compound; symmetry; system; method; remark; result
YTeF; P4/nmm; -; TPSS; doubtful: it includes the strain energy of another functional's geometry; ΔEf -2.01 eV per atom
PbSnSSe; P2/m; -0.8% biaxial strain in the (010) plane; DFT (r2SCAN); -; "lattice constant a 7.290 Å; unit-cell edge length b 4.270 Å; lattice parameter c 7.292 Å; mass per unit volume 6.780 g/cm^3; average nearest-neighbor distance 2.960 Å; shortest S–neighbor distance in the first coordination shell 2.941 Å"
NaLiIn2Se4; I-4; -; SCAN; doubtful: it includes the strain energy of another functional's geometry; ΔEf -0.97 eV per atom
MoCuAl; Imma; -; HISS; -; near-Fermi-level density of states (DOS, window half-width ≈ 0.2 eV) 0.264 states/eV per atom
Ru2Ni; P-3m1; +0.8% biaxial strain in the (0001) plane; DFT (r2SCAN); -; ε⊥ (normal to the (0001) plane) -0.414 %
PS; C2/c; at 2 GPa; DD-RSH-CAM; -; calculated Eg^dir 3.022 eV
HfNbC2; R3m; on the lattice of TiNbC2; DFT (r2SCAN); -; lowest zone-centre optic mode frequency (negative when imaginary) 163.8 1/cm
Bi4Te4SeS; P2/m; -; SevenNet-0+D3(BJ) (machine-learned potential); -; "VRH shear modulus G 11.91 GPa; Hill-averaged Young's modulus 32.54 GPa; Γ-point frequency of the computational cell's topmost phonon branch 162.8 1/cm; E_mix (ref. Bi2Te2Se and Bi2Te2S, both R-3m) 1.753 meV atom⁻¹; ν_VRH 0.366"
Hg5S3SeTe; Imm2; -; PBEsol+U; -; calculated VBM–CBM gap 0.00 eV
CuSnBi; P63mc; at 2 GPa; PET-MAD-S 1.6 (machine-learned potential); without LO-TO splitting; highest optical phonon frequency at Γ 176 1/cm
SrIrCoB2; I-4m2; -; r2SCAN+rVV10; -; ΔEf -0.46 eV per atom
AuPd3; I4/mmm; at the lattice parameters of AuCu3; hybrid DFT (HSE06); -; calculated VBM–CBM gap 0.00 eV